First-principles data

- ordered Hg0.5Zn0.5S (R3m): PBEsol calculated largest energy gap near the Fermi level 0.353 eV, calculated highest occupied to lowest unoccupied eigenvalue gap 0.353 eV
- MgB2S4 (I4/m), neutral S vacancy, 56-atom cell, from the pure elements: WC (remark: doubtful: it includes the strain energy of another functional's geometry) energy of formation 3.5 eV